DFT results

crystal	space group	case	theory	result
Ba₂MoO₄	Immm	-	r2SCAN+U	calculated density 6.52 g/cm³; E_compound − E_competing phases 14 meV per atom; N(EF) 0.11 per eV per atom
HfZr₂C₃	P3̄m1	-	Eliashberg theory (on r2SCAN's linear response, with PBEsol's spin-orbit correction)	Sommerfeld constant from r2SCAN with any spin-orbit coupling correction included 1.78 mJ/(mol K²); anisotropic Migdal–Eliashberg critical temperature Tc (r²SCAN, SOC-corrected where applicable) 0.0 K; electron-phonon coupling parameter λel-ph 0.18; superconducting critical temperature Tc from the isotropic Eliashberg equations 0.0 K; r2SCAN λ⟨ω²⟩ with spin-orbit correction where applied 453 meV²; logarithmic moment ω_log of the Eliashberg spectral function at the r2SCAN level, after any spin-orbit correction 40.7 meV
NbW₂Mo₈(1 1 2) surface	C2/m	-	DFT (r2SCAN)	E_vac − EF 4.5 eV
1T-TiTe2	P-3m1	-	r2SCAN+D4	rigidity modulus 18 GPa; E 45 GPa
ordered Mg₀.₅Zn₀.₅S	I4̄2d	-	r2SCAN+rVV10	effective electron mass mn* in the direction of lowest mass 0.25 mₑ; heaviest principal electron mass 0.25 mₑ; CB to CB+1 separation ΔE at the CBM k-point 0.47 eV; minimum energy separation to the next conduction band for states near the CBM 0.42 eV; magnitude of the exchange splitting of the conduction band edge 0.00 eV; effective hole mass mh* along the direction of smallest mass 1.09 mₑ
TiTaN	P3m1	-	DFT (r2SCAN)	ΔHf -1.3 eV atom⁻¹
Sc₆Fe₂Tl	Immm	-	DFT (r2SCAN)	ΔHf -0.1 eV atom⁻¹
ScAs5O14	Pnma	(011) surface	DFT (r2SCAN)	surface energy per unit area 0.5 J/m^2